compound  space group  case  theory  remark  result
CuPt-ordered In0.5Al0.5P  -  -  DFT (PBE)  -  unit cell dimension a 4.047 Å; cell parameter along the c axis 19.86 Å
ScGe2SbSe5  P3m1  sheet, 2 layers  rev-vdW-DF2  doubtful  work function 6.4 eV
ordered PtGe0.5Si0.5  Pm  neutral Ge_{Si} defect (site 4 of 4), 32-atom cell, from the pure elements  rev-vdW-DF2  doubtful: it includes the strain energy of another functional's geometry  defect formation energy 0.5 eV
transjordanite (Ni2P)  -  (10-10) surface, 20.1 Å film  DFT-LDA  doubtful: it includes the strain energy of another functional's geometry  surface energy γ 1.7 J m⁻²
BiGaS3  -  sheet  RPBE  doubtful: it includes the strain energy of another functional's geometry  enthalpy of formation -0.3 eV/atom
β-ClNZr  -  neutral V_{Zr} defect, 24-atom cell  SCAN  -  net spin magnetization integrated over the cell 4 μ_B; largest atomic spin magnetic moment 0.560 μ_B
LuGaO3  R3c  (11-20) surface, 10.8 Å film  r2SCAN meta-GGA  -  surface energy γ 1.4 J m⁻²
GaSiTi2  Pmc2_1  -  DFT (PBEsol)  -  DOS near E_F (about ±0.2 eV) 0.689 states/eV per atom